Formula	Space group	Method	Result
Li₅AlS₄	Pmmn, orthorhombic	r2SCAN	net magnetic moment 0.00 μB/atom
CsBeVO₄	P3̄m1, trigonal	r2SCAN+rVV10	formation energy -2.71 eV/atom